orthorhombic Al₃N₂As (Cmc2₁, orthorhombic), biaxial ε∥ = +1.5%, (001) plane by HSE06+BSE → RI at 589 nm (incl. excitons) 2.949